- the reaction NH2* + O* → NH* + OH* on Al/Co-terminated CoAl(110): rev-vdW-DF2 N-H bond length in the transition state (breaking bond) 1.43 Å, r(H···O) of the newly forming bond in the transition structure 1.16 Å, absolute value of the transition-state imaginary frequency, frozen slab 1157 cm^-1, Bader charge on the adsorbate in the transition state (net) -2.04 e, ZPE difference between transition state and initial state -0.17 eV
- single Sn_Ru defect on a site 2.3 Å under the stepped (10-15) surface of Ru: RPBE on rescaled rev-vdW-DF2 geometries (remark: the same calculation in rev-vdW-DF2 missed its lab check on pure metals) formation energy of substitutional Sn on the Ru site (relative to bulk solid α-Sn and Ru) 0.63 eV, segregation energy relative to the equivalent site 3.9 Å below the surface (negative if this site is favored) -0.07 eV
- bare α-Al2O3(0001), F atom (bonded to Mo; F-Mo 1.83 Å; one of 3 alike) of intact adsorbed MoF6, coverage 0.73 per nm²: r2SCAN+rVV10 (remark: partly dissociated, with a bond stretched by over 18%; at best metastable, as a reacted form is lower; a bond of the surface opens) height h above the top non-H atom of the adsorbate-free slab 2.9 Å
- Si3Ge (P-4m2) at a substitutional Al doping level of 1.5×10²¹/cm³ (12.5% of Ge positions), atomically ordered alloy, neutral dopants on a regular lattice, r2SCAN cell of the dopant-free crystal, SOC off: LAK on r2SCAN geometries (remark: the same calculation in HSE06 missed its lab check) rigid-band c-axis hole optical mass of the dopant-free host at the same carrier concentration 0.390 m_0, Drude optical mass transverse to c for the rigid valence bands of the undoped host with the same number of holes 0.388 m_0
- gaseous Al(hfac)⁺, doublet, cation of: (hexafluoroacetylacetonato)aluminium: ωB97X-D3(BJ) distance between the central Al atom and a coordinating O atom 1.774 Å, angle O-Al-O 96 deg
- amorphous InGaZnO4 with 6.9 OH per nm², reaction O-H* + O-MoO2Cl* → (O)2MoO2* + HCl (later ligand exchange; following O-H* + MoO2Cl2 → O-MoO2Cl* + HCl; the grafted Mo is bonded to one O and one OH of the surface), 1.16 nm² cell: r2SCAN+rVV10 (remark: this method missed its lab check on barriers; one patch of a glass that a learned potential made) energy barrier 0.66 eV, reverse reaction barrier relative to the adsorbed product state 0.12 eV, overall barrier height, largest energy difference between any state and a later, higher one, counting desorption 1.03 eV
- Si (P63/mmc), In on Si's site at the I3 (T2) stacking fault on (0001), charge -1: r2SCAN (VASP) Q_Bader(In), site nearest the fault plane 0.2 e, closest indium–silicon contact at the position nearest the plane of the fault 2.507 Å, In off-site displacement (site nearest the fault plane) 0.02 Å, Bader charge on In in the bulk-like region far from the fault 0.2 e, shortest nearest-neighbour distance d(In–Si) at a site remote from the fault 2.515 Å, In off-site displacement (far from the fault plane) 0.01 Å
- amorphous Si3N4 with 4.3 NH2 and 4.3 NH per nm², reaction RuO4 → RuO4* (in which the surface's Si-N bond parts) at a full inhibitor layer of acetylacetone (enol) (bound by Hacac + NH2* → C5H7O2* + NH3; 3.4 per nm²), less one molecule per cell,, 1.16 nm² cell: rev-vdW-DF2//r2SCAN+rVV10 (remark: not checked against measurements; from a constrained structure, not a true saddle; its edge-sharing tetrahedra may be unusually reactive; one patch of a glass that a learned potential made; other bonds change too; the slab has a lower form) energy of the transition state with respect to the separated reactants 3.81 eV, surface reaction barrier starting from the adsorbed state 4.30 eV, increase in TS energy caused by the inhibitor, relative to the uninhibited surface, each at its best site 3.49 eV
- reaction 2 MoOF4(g) + B2H6(g) → Mo(s) + MoO2F2(g) + 2 BF3(g) + 3 H2(g): RPBE//rev-vdW-DF2 (remark: this method missed its lab check, putting depositions too far uphill) reaction energy from total electronic energies -3.85 eV, Gibbs reaction energy at 200 °C, all gases at 1 bar each -5.88 eV, Gibbs reaction energy at 300 °C, all gases at 1 bar each -6.24 eV, Gibbs reaction energy at 400 °C, all gases at 1 bar each -6.60 eV
- vacant O site in amorphous In–Ga–Zn oxide (In:Ga:Zn = 1:2:1), sample #8 (171 atoms), Fermi level at the CBM, relative to ½O2: HISS (remark: a learned potential made the glass; not checked against measurements; corrected for the glass's own relaxation) defect formation energy at the lowest-energy site, q = +2 3.86 eV
- alpha-quartz SiO2 (P3221), Mg on Si's site next to a vacancy of O, charge -1, spin 1/2, about C1 symmetry, nucleus: O with 2 Si at 1.61 Å, 1.61 Å from the atom with the most spin: DFT-HSE06 ¹⁷O A_iso -79.9 MHz, oxygen-17 anisotropic hyperfine constant b, defined by A∥ = a + 2b -8.06 MHz, ¹⁷O NQCC -5.51 MHz, asymmetry parameter of the electric-field-gradient (EFG) tensor 0.06, net unpaired spin inside the atomic Voronoi polyhedron 0.054 electrons, s-projected spin magnetization within the atom's PAW sphere 0.009 electrons
- loss of one H atom from adsorbed CHOH to the surface, forming HCO* and H*, on Si-terminated WSi2(112) in the tetragonal phase: r2SCAN+rVV10//rev-vdW-DF2 (remark: the same calculation in rev-vdW-DF2 missed its lab check; the surface itself rearranges) E_a from the adsorbed reactant 0.90 eV
- gaseous SiBr(OMe)2, name: bromodimethoxosilicon: ωB97M-V//ωB97X-D3(BJ) ΔE_relax (cation, neutral geometry → cation geometry) -1.48 eV, energy change of the anion on relaxation from the neutral geometry -1.08 eV
- perovskite-type SrTiO3 with 2 Y on the Ti sublattice and 1 vacancy on the O sublattice per 4 formula units, configuration: lowest-energy found, stress: none, space group: Pm, axes: pseudocubic (a ≤ b ≤ c): r2SCAN+rVV10 (remark: not checked against measurements; omits the quantum motion that keeps real SrTiO3 non-polar; includes local shifts around the defects) mean polar displacement Δ_Ti along a 0.030 Å, mean Ti polar displacement along the b axis 0.056 Å, average Ti polar off-centering along c 0.000 Å, polarization P from ionic displacements and formal charges 2.3 μC/cm2
- second transition state in the aqueous cleavage of the Si-C bond of Si(OH)3-CH(SiH3)2 (a cluster model of SiC or SiCO) by water, 3 further explicit waters, in pure water, associative path; at this point: Si-C breaks and 3 H transfers: B3LYP-D4/C-PCM Si-C bond distance (bond to the leaving group) 2.845 Å, imaginary frequency magnitude 138 cm^-1
- the bcc W(110) / Rh2Si-terminated MnP-type RhSi(101) junction, listed from the bottom up, matched at 11:3 surface cells, strained by up to 2.2%, each crystal's close-packed rows turned from the last one's by 4°: PBEsol with spin–orbit coupling + Landauer transport (remark: the same calculation in r2SCAN missed its lab check on sharp joins of pure metals; an idealized interface) Sharvin-corrected specific resistance 5.76 fΩ m², ⟨R⟩ for electrons impinging from the bottom W lead 85.0 %, average electron reflection probability on incidence from the upper RhSi 44.1 %, area-normalized Landauer conductance 0.1121 ×10¹⁵ S/m²
- gaseous CoCp, name: (cyclopentadienyl)cobalt: CCSD(T)//ωB97X-D3(BJ) (remark: not checked against measurements; a structure keeps a stray imaginary mode) adiabatic electron affinity 0.79 eV, vertical detachment energy of the anion 0.92 eV
- hydrogen interstitial in the subsurface region of Rh(111), 6 H* per cell, areal density 10.6 nm⁻², weakest-binding one moved to its minimum-energy site in the first 2.15 Å under the surface, other H* staying adsorbed: r2SCAN+rVV10 on rescaled rev-vdW-DF2 geometries (remark: the same calculation in rev-vdW-DF2 missed its lab check on pure metals; the slab may have a lower magnetic state) energy relative to adsorbed H 0.73 eV
- GaMe3 adsorbed on Si0.5Ge0.5(100)-(2×1), with one H on each dimer atom, non-dissociative adsorption, θ = 0.82 nm⁻²: RPBE-D3//r2SCAN+rVV10 (remark: not checked against measurements; one random arrangement of the alloy; at best metastable, as a reacted form is lower in r2SCAN+rVV10) adsorption energy, defined as E(adsorbate/surface) − E(surface) − E(free adsorbate) -0.42 eV
- amorphous Ga2O3, Ga atom (with a share of the trapped electrons; neighbours O at 1.84, 1.94 and 1.95 Å; nearest metal Ga at 2.49 Å; 1.6 Å from the defect) at an O vacancy (charge 0; the missing O was bonded to 3 Ga; nearest metals Ga at 1.6 Å, Ga at 1.6 Å, Ga at 1.9 Å, Ga at 3.4 Å and Ga at 3.5 Å): r2SCAN ΔSCF (remark: not checked against measurements; a learned potential made the glass) Ga 2p core-level shift (CLS) from the mean Ga binding energy in the pristine film 0.15 eV
- Al vacancy on Al/Pt-terminated fluorite PtAl2(110), unreconstructed surface: DFT-PBEsol (remark: the same calculation in r2SCAN missed its lab check on pure metals' adatoms; this ideal face wouldn't be stable in equilibrium) energy barrier to migration parallel to [-110] 0.84 eV, total activation energy of diffusion (E_form + E_mig) in the [-110] direction, stoichiometric crystal at 300 °C 2.00 eV, hopping barrier across [-110] 0.74 eV, E_a of diffusion ⊥ [-110], formation energy included, stoichiometric crystal at 300 °C 1.90 eV
- first intermediate in the aqueous cleavage of the In-O bond of In(OH)2(H2O)-OSn(OH)3 (a cluster model of an oxide of In, Ga, Zn or Sn, such as IGZO or ITO) by HF2⁻, 3 further explicit waters, etchant at 1 mol/L, a path on which the metal first binds the new group; at this point: with the bond whole and a new group other than water on the metal: B3LYP-D4/C-PCM In-O bond distance (bond to the leaving group) 2.212 Å, In-F bond length (entering group) 2.085 Å, new bond–leaving group bond angle 94 deg
- chlorine incorporated in place of oxygen in an amorphous In-Ga-O network (In-to-Ga ratio of 2 to 1), E_F = CBM, chemical-potential references ½Cl2, ½O2: HSE06 (relaxed in HSE06) (remark: a learned potential made the glass; not checked against measurements; some sites trap no further electrons; some of its traps are shallow in r2SCAN, and may ionise in a larger cell) formation energy spread (1σ) over sites at charge -1 0.57 eV
- cubic diamond (C), vacancy–vacancy defect pair (V_C–V_C), charge 0, spin 1, about C2 symmetry, nucleus: C with 4 C at 1.53 to 1.55 Å, 2.43 Å from the atom with the most spin, mean of 6 alike: DFT-HSE06 (remark: the ground state is unsure; may be spin-contaminated) isotropic ¹³C hyperfine coupling constant 14.4 MHz, axial component b of the carbon-13 hyperfine tensor (A∥ = a + 2b) 2.17 MHz, net unpaired spin inside the atomic Voronoi polyhedron 0.033 electrons, s-projected spin magnetization within the atom's PAW sphere 0.004 electrons, N_p↑ − N_p↓ in the atom's PAW sphere 0.021 electrons
- reaction NbO(OH)(g) → Nb(OH)(g) + O(g): CCSD(T)//ωB97X-D3(BJ) (remark: not checked against measurements; some of this molecule's thresholds have a large triples correction) bond dissociation energy at 0 K 7.63 eV
- 3C-SiC (F-43m) with Ge on 3.7% of the C sites (1.8×10²¹ cm⁻³), periodic array of neutral dopants, at the undoped r2SCAN lattice, no spin-orbit coupling: HSE06 on r2SCAN geometries (remark: not checked against measurements) doped-to-undoped conduction band velocity ratio at the filling level for one electron per dopant, corrected for supercell band folding 1, spectral weight of the unfolded conduction band at the hypothetical E_F for n = N_dopant 94 %, contribution of germanium orbitals to the conduction band at the hypothetical Fermi surface for one electron per dopant 3.4 %, contribution of the replaced host atom to the conduction band before doping, at the Fermi level for one electron per dopant 1.2 %
- AlMe2Cl adsorbed on AlN(10-10), with one F on each top Al and one H on each top N, coverage 1.08 per nm², intact: RPBE-D3//r2SCAN+rVV10 (remark: not checked against measurements; counts from the monomer, though the vapour can be largely dimers) adsorption energy, defined as E(adsorbate/surface) − E(surface) − E(free adsorbate) -0.91 eV
- Pt_4 on bare wz-ZnO(10-10), not reacted with the substrate: DFT-PBEsol (remark: the same calculation in r2SCAN+rVV10 missed its lab check; rests on an intact structure that is metastable against reacting with the surface; the flat form isn't level) energy of the heaped or upright form less the flat-lying form -0.03 eV
- Ru(acac)3 adsorbed on Al-terminated RuAl(100) precovered with 1.2 acac per nm², 1.61 nm² cell, acac: acetylacetonate: rev-vdW-DF2 d(C_ads–Al_surf), shortest 2.19 Å, d(O_ads–Al_surf), shortest 1.84 Å, maximum C–C bond distance in the adsorbate 1.52 Å, maximum Ru-O bond length within the adsorbate 2.33 Å, maximum C-O bond length within the adsorbate 1.45 Å
- the reaction MoN(PF3)2* → Mo(PF3)2* + N* on Mo/N-terminated β-Mo2N(001): rev-vdW-DF2 (remark: this method puts whole depositions too far uphill) reaction energy relative to isolated adsorbed species, without coadsorbate interactions -0.39 eV
- Sr on the Al site at the 180° domain boundary on the (11-20) plane in wurtzite AlN, inversion domain boundary of armchair type, q = -1, areal defect density 1/(107 Å²): LDA on r2SCAN+rVV10 geometries (remark: not checked against measurements; a deeper place may be missing; uncorrected for its images' field, which can attract the wall) E_bind (defect–wall, positive when attractive) 0.052 eV
- pristine tungsten (110) substrate, C atom (in C2H6N; bonded to 3 H and N; one of 2 alike) of the adsorbed product of the step Ti(NMe2)4 → Ti(NMe2)3* + NMe2*, θ = 0.88 nm⁻²: RPBE ΔSCF on r2SCAN+rVV10 geometries (remark: its lab check passed, but had no case like this; the product may have lower forms) C 1s binding energy (referenced to the Fermi level, calibrated to one measured line) 285.30 eV